DFT results

Crystal	Space group	Case	Functional	Result
ordered Mg$_{0.5}$Hg$_{0.5}$S$_{0.25}$Se$_{0.75}$	P3m1	-	DFT (PBEsol)	shear modulus (VRH average) 14.29 GPa; modulus of elasticity (Hill average) 39.23 GPa; c$_{11}$ 72.19 GPa; c$_{12}$ 45.41 GPa; c$_{13}$ 37.07 GPa; c$_{33}$ 77.97 GPa
ZrTiO4	P2/c	-1% biaxial strain in the (010) plane	SevenNet-l3i5 (machine-learned potential)	mean atomic volume 10.9 Å3/atom